1. P42/nmc tetragonal Hf0.75Zr0.25O2, Ga on 6.25% of cation sites, compensating O vacancies on 1.56% of O sites, fully relaxed Hf23Zr7Ga2O63 supercell, one special quasi-random structure: HSE06 on r2SCAN+rVV10 geometries (remark: not checked against measurements; the tetragonal cell is distorted, and is tetragonal only on average) highest filled level relative to the polar Pca21 phase's (aligned at the anions) -0.08 eV, lowest empty level relative to the polar Pca21 phase's (aligned at the anions) 0.54 eV
2. OH-terminated α-cristobalite SiO2(101) with 4.9 OH nm⁻² as single silanols, reaction O-SiH2Me* + H2O → O-SiHMe(OH)* + H2 (co-reactant's ligand exchange; following O-H* + SiH3Me → O-SiH2Me* + H2; the grafted Si is bonded to one O of the surface), cell area 1.63 nm²: transition-state theory on RPBE//r2SCAN+rVV10 (remark: r2SCAN+rVV10 missed its lab check on barriers) log10 of the rate of crossing the barrier in s⁻¹ (from the gas at 1 Torr, per free site, 100 °C) -15.0, log10 of the rate of crossing the barrier in s⁻¹ (from the gas at 1 Torr, per free site, 200 °C) -11.9, log10 of the rate of crossing the barrier in s⁻¹ (from the gas at 1 Torr, per free site, 300 °C) -9.9, log10 of the rate of crossing the barrier in s⁻¹ (from the gas at 1 Torr, per free site, 400 °C) -8.4, log10 of the rate constant of crossing the barrier in s⁻¹ (from the adsorbed state, 100 °C) -7.5, log10 of the rate constant of crossing the barrier in s⁻¹ (from the adsorbed state, 200 °C) -3.9
3. COOH adsorbed on the Ir(211) surface precovered with 9.1 × 10^14 CO/cm², supercell area of 1.09 nm²: RPBE//rev-vdW-DF2 (remark: the same calculation in rev-vdW-DF2 missed its lab check on clean surfaces) formation energy (against H2O(g), CH4(g) and H2(g)) 2.76 eV, change in adsorption energy from the clean surface (positive if weaker) 1.44 eV
4. wurtzite gallium mononitride (space group P63mc), B_Ga-N_i, charge 0, Cs symmetry, local vibrational mode: the 4th highest of 10: r²SCAN (remark: may lie within the host's longitudinal optical band) share of the mode's kinetic energy (on an N 1.66 Å from the defect's B) 0.55, share of the mode's kinetic energy (on the defect's B) 0.21, share of the mode's kinetic energy (on an N 1.64 Å from the defect's B, the higher in share of 2 such) 0.02, share of the mode's kinetic energy (on an N 1.64 Å from the defect's B, the lower in share of 2 such) 0.02, angle of the motion from the c axis (for the defect's B) 89 degrees
5. (SH + H)/Ge(100)-(2×1) (one pair per dimer, all SH on one side of the row), W atom (in F5W; bonded to 5 F, and to S of the surface) of the adsorbed product of the step S-H* + WF6 → S-WF5* + HF, adsorbed at a surface density of 0.78 × 10¹⁴ per cm²: r2SCAN ΔSCF on r2SCAN+rVV10 geometries (remark: not checked against measurements; the product may have lower forms; less sure, as electrons probably drifted into a level that the hole pulls down; less sure for a transition metal in a compound) core-level W 4f7/2 binding-energy shift (relative to W bonded to 6 F in gaseous WF6) -5.47 eV, final-state (screening) part of the W 4f7/2 shift (relative to W bonded to 6 F in gaseous WF6) -3.94 eV
6. bare Ru(0001), intact adsorbed Hf(OiPr)4, coverage 0.63 per nm²: r2SCAN on r2SCAN+rVV10 geometries work function with the adsorbate 3.70 eV
7. InAs(110) surface without adsorbates, reaction Zn(C2H5)2(g) → ZnC2H5* + C2H5* (dissociative adsorption; ZnC2H5 goes to the As atom and C2H5 to the In atom) at two bonded surface atoms (bare In and bare As), 1.57 nm² supercell: r2SCAN+rVV10 Bader charge of the reacting As atom at the transition state -0.89 e, Bader charge of the reacting In atom at the transition state 0.85 e, Bader charge of the reacting Zn atom at the transition state 0.78 e, Bader charge of the reacting C atom at the transition state -0.41 e
8. polar orthorhombic (Pca21) ZrO2 with La on 6.25% of the cation sites, Sc on 6.25% of the cation sites and compensating vacancies on 3.12% of the O sites, stress-free, one quasi-random Zr28La2Sc2O62 cell, lowest unconstrained path found for polarization reversal in 32 formula units: r2SCAN+rVV10 (remark: not checked against measurements; a more distorted form of the stress-free polar phase is lower; the saddle is unconfirmed) switching barrier 8.8 meV per formula unit
9. BaZrO3 (barium zirconium oxide) (space group Pm-3m), cubic perovskite, uniaxial tensile stress along [111], all other stress components zero: RPBE (remark: not checked against measurements; in r2SCAN an instability sets in before the peak) engineering tensile strain at the peak stress 50 %
10. monoclinic zirconium(IV) oxide (space group P21/c), C_O-C_O, charge +1, spin 1/2, on the O site with 3 Zr at a mean 2.09 Å and the O site with 3 Zr at a mean 2.09 Å, about C1 symmetry, nucleus: Zr with 6 O at 2.04 to 2.29 Å and 1 C at 2.36 Å, 3.27 Å from the atom with the most spin: HSE net spin on the atom (in its Voronoi cell) 0.056 electrons, net s spin on the atom (in its PAW sphere) 0.009 electrons, net p spin on the atom (in its PAW sphere) 0.002 electrons, net d spin on the atom (in its PAW sphere) 0.040 electrons
11. H elimination from adsorbed CH3CH2CH3 to adsorbed CH3CH2CH2 on Si-terminated ZrSi2(021) (lattice axes c < a < b): harmonic transition-state theory on rev-vdW-DF2 (remark: this method missed its lab check on barriers; the barrier may be too low, as DFT didn't follow the whole path) log10 of the forward rate constant in s⁻¹ (200 °C) -0.6, log10 of the forward rate constant in s⁻¹ (300 °C) 1.5, log10 of the forward rate constant in s⁻¹ (400 °C) 3.0, log10 of the backward rate constant in s⁻¹ (300 °C, per site at unit coverages) -4.5, log10 of the reaction probability per collision from the gas (300 °C) -11.3
12. hydroxylated hexagonal La2O3(0001) (10.0 OH/nm²), O atom (bonded to H and C, and to La of the surface; donating an H bond to O) of intact adsorbed acetylacetone (enol), adsorbed at a surface density of 0.83 × 10¹⁴ per cm²: r2SCAN ΔSCF on r2SCAN+rVV10 geometries (remark: its lab check passed, but had no case like this; one of several forms of this termination; the surface is metastable, as it has a lower form; the substrate's O line converged slowly; at best metastable, as a reacted form is lower; a bond of the surface opens; a little less sure, as it converged slowly) core-level O 1s binding-energy shift (relative to the substrate's own line) 3.55 eV, final-state (screening) part of the O 1s shift (relative to the substrate's own line) 1.56 eV
13. Ta at the Rh(111)/β-Si3N4(0001) coincidence interface, substituting on the most compressed Rh site, one solute atom per 1.56 nm², matched at 25:3 surface cells, rotated by 30°, Si3N4 strained by 2% and 2%: r²SCAN (remark: not checked against measurements; an idealized interface, with no sites tried inside the Si3N4) segregation energy from a substitutional site in bulk Rh (negative if bound) -0.13 eV
14. InGaZnO4 (space group P2/m), Al on Zn's site next to interstitial O, with its cations ordered, net spin 0 μB at charge +1 and 1 μB at charge 0, in a metastable form at charge +1: HISS (remark: one charge is never the lowest (negative U)) mass-weighted displacement ΔQ between the charge states (+1/0) 3.98 amu^½ Å, largest displacement of an atom between the charge states (+1/0) 0.53 Å
15. 3C-carborundum, Cr_i, defect charge +1, spin moment 5 μ_B, phonon-electron scattering not included: HSE06 (partly with r2SCAN force constants) + T-matrix and Boltzmann transport (remark: the same calculation in r2SCAN missed its lab check on dopants that give free carriers; the defect's scattering is probably a little low; leaves out scattering by the defect's spin or reorientation; may not be converged in the phonon mesh) threshold defect concentration (lowering the lattice thermal conductivity at 300 K by 10%) 3.5e+18 cm⁻³, threshold defect concentration (lowering the lattice thermal conductivity at 300 K by 50%) 5.9e+19 cm⁻³
16. aminated monoclinic HfO2(001), with 3.8 bridging NH2 and 3.8 bridging OH per nm², then modified (NH2 replaced by Br: 0.9 per nm²), recoil ejection of Br from the surface, Br coordinated to 1 Hf of the surface, topmost atom 0.19 Å higher, Br kicked straight out along the normal, lateral cell area 1.06 nm², 0 K: RPBE on r2SCAN geometries (remark: not checked against measurements) frozen-atom removal energy (to take neutral Br far away with every atom frozen) 4.52 eV
17. gaseous Mo(C6H6)(CO), name: (benzene)(carbonyl)molybdenum: G0W0@ωB97X-D3(BJ)//ωB97X-D3(BJ) (remark: not checked against measurements) binding energy of occupied level 13 (counted from the highest, with levels of like energy grouped) 19.7 eV, binding energy of occupied level 14 (counted from the highest, with levels of like energy grouped) 23.7 eV, binding energy of occupied level 15 (counted from the highest, with levels of like energy grouped) 26.3 eV, binding energy of occupied level 16 (counted from the highest, with levels of like energy grouped) 33.1 eV
18. AlN in the NaCl (B1) structure containing 8.33% lithium and 16.7% silicon on the metal sites, fully relaxed Al36Si8Li4N48 supercell, one special quasi-random structure: r2SCAN+rVV10 (remark: not checked against measurements) lattice constant a 4.014 Å
19. HfSiO4 (hafnium(IV) silicate) (space group I41/amd), Si_Hf-H_i, charge -1, atom: O with 2 Si at 1.66 to 1.67 Å and 1 Hf at 2.30 Å, 1.7 Å from the defect: r2SCAN ΔSCF (remark: such values missed their lab check) core-level O 1s binding-energy shift (relative to the perfect crystal) 1.23 eV, initial-state part of the O 1s shift (relative to the perfect crystal) 0.93 eV, final-state (screening) part of the O 1s shift (relative to the perfect crystal) 0.30 eV
20. CaF2 (calcium difluoride) (space group Fm-3m), K_i, in the lowest-lying minimum on its diffusion path: r²SCAN (remark: not checked against measurements) isotropic principal value of the elastic dipole (positive if it expands the crystal) (charge +1, Fermi level at the valence band top) 11.5 eV
21. OH⁻(aq) with N(CH3)4⁺(aq) cleaving the Si-Si bond of SiF-Si at a corner of a ten-atom silicon cluster capped with H modelling a (111) surface, reactants plus 3 explicit H2O, preformed etchant complex conc. 1 M, associative mechanism: ωB97M-V/C-PCM//B3LYP-D4 (remark: this method missed its lab check) Gibbs energy of the reactant complex relative to the separated reactants (25 °C) 36.9 kJ/mol, Gibbs energy of the first transition state relative to the separated reactants (Si-O forms, 25 °C) 40.9 kJ/mol, Gibbs energy of the intermediate relative to the separated reactants (adduct, 25 °C) -31.9 kJ/mol, Gibbs energy of the second transition state relative to the separated reactants (Si-Si breaks and H transfer, 25 °C) 1.3 kJ/mol, Gibbs energy of the product complex relative to the separated reactants (25 °C) -102.9 kJ/mol
22. a-InGaZnO (In:Ga:Zn = 1:2:1), Ga atom (bonded to 5 O; 2.44 Å from the defect) at an O vacancy (charge +2; the missing O was bonded to 1 In and 2 Ga; nearest metals In at 2.4 Å, Ga at 2.4 Å, Zn at 2.7 Å, Zn at 2.8 Å and Zn at 3.0 Å): r²SCAN (remark: such values missed their lab check; a learned potential made the glass) quadrupole coupling C_Q of ⁷¹Ga -37.3 MHz, field-gradient asymmetry η 0.39
23. adsorbed Si2H6 on fluorinated bixbyite-phase In2O3(111) with a bridging F density of 3.4 nm⁻², 0.56 intact molecules per nm²: r2SCAN+rVV10 (remark: at best metastable, as a reacted form is lower in r2SCAN+rVV10; a bond of the surface opens) shortest bond from adsorbate Si to surface F 1.81 Å, largest change in Si-Si bond length on adsorption 0.074 Å, largest change in Si-H bond length on adsorption 0.050 Å
24. Mo/o-Hf0.5Zr0.5O2/Mo stack in short circuit ((001)-oriented Pca2_1 film, (110)-oriented metal), 8 cation planes thick, ordered alloy, bcc Mo strained to fit the film, abrupt single-domain model, polarization counted from cubic fluorite, with Mo in place of all the outermost cations and 1 O added for each outermost cation at its top interface, polarized toward the top interface: LDA on r2SCAN+rVV10 geometries (remark: the same calculation in HSE06 missed its lab check) electron barrier (interface that the polarization points away from) 1.34 eV, electron barrier (interface that the polarization points toward) 1.94 eV, hole barrier (interface that the polarization points away from) 2.67 eV, hole barrier (interface that the polarization points toward) 2.06 eV